Calculated properties

Q: What does Boltzmann transport with scattering in proportion to the density of states (r2SCAN's bands fitted to HSE06's, with spin-orbit coupling) give for wurtzite HgTe [P63mc]?
A: The Seebeck coefficient α (no doping, 300 K, 1/τ ∝ DOS) is -88 uV/K and the thermopower at p = 10²⁰ cm⁻³ and T = 300 K with a scattering rate proportional to the density of states is 46 uV/K.

Task: estimate the Boltzmann transport with scattering in proportion to the density of states (r2SCAN's bands fitted to HSE06's, with spin-orbit coupling) result for Ag3SbTe4 [No. 121] (temperature: 300, bands: hse06).
Answer: Seebeck coefficient α (no doping, 300 K, 1/τ ∝ DOS) -32 uV/K

Task: estimate the Boltzmann transport with scattering in proportion to the density of states (r2SCAN's bands fitted to HSE06's, with spin-orbit coupling) result for La2GeS [No. 141] (temperature: 300, bands: hse06).
Answer: Seebeck coefficient α (no doping, 300 K, 1/τ ∝ DOS) -10 uV/K

Q: What does Boltzmann transport with scattering in proportion to the density of states (r2SCAN's bands fitted to HSE06's, with spin-orbit coupling) give for CdPo [No. 216]?
A: The Seebeck coefficient α (no doping, 300 K, 1/τ ∝ DOS) is -91 uV/K and the thermopower at p = 10²⁰ cm⁻³ and T = 300 K with a scattering rate proportional to the density of states is 45 uV/K.

Q: What does Boltzmann transport with scattering in proportion to the density of states (r2SCAN's bands fitted to HSE06's, with spin-orbit coupling) give for GeTe [No. 186]?
A: The Seebeck coefficient α (no doping, 300 K, 1/τ ∝ DOS) is 49 uV/K, the thermopower at room temperature for electron doping of 10²⁰ cm⁻³ in the DOS scattering model is -33 uV/K and the thermopower at p = 10²⁰ cm⁻³ and T = 300 K with a scattering rate proportional to the density of states is 7 uV/K.

Task: estimate the Boltzmann transport with scattering in proportion to the density of states (r2SCAN's bands fitted to HSE06's, with spin-orbit coupling) result for TlTe [No. 160].
Answer: Seebeck coefficient α (no doping, 300 K, 1/τ ∝ DOS) 26 uV/K, thermopower at room temperature for electron doping of 10²⁰ cm⁻³ in the DOS scattering model -40 uV/K and thermopower at p = 10²⁰ cm⁻³ and T = 300 K with a scattering rate proportional to the density of states 26 uV/K

Q: What does Boltzmann transport with scattering in proportion to the density of states (r2SCAN's bands fitted to HSE06's, with spin-orbit coupling) give for Cu2ZnGeTe4 [No. 121] (temperature: 300, bands: hse06)?
A: The Seebeck coefficient α (no doping, 300 K, 1/τ ∝ DOS) is -158 uV/K.

Q: What does Boltzmann transport with scattering in proportion to the density of states (r2SCAN's bands fitted to HSE06's, with spin-orbit coupling) give for ZrMoTeSeS2 [No. 164] (temperature: 300, bands: hse06)?
A: The Seebeck coefficient α (no doping, 300 K, 1/τ ∝ DOS) is -12 uV/K.